{"compound": "GaN", "system": "B_Ga-Fe_Ga complex, charge 0, spin 5/2, about C1 symmetry, nucleus: Ga with 4 N at 1.95 to 1.96 Å, 3.22 Å from the atom with the most spin", "method": "PBEsol on HSE06 geometries", "⁶⁹Ga quadrupole coupling constant [MHz]": -2.28, "site spin magnetisation (Voronoi-cell integration) [electrons]": 0.014}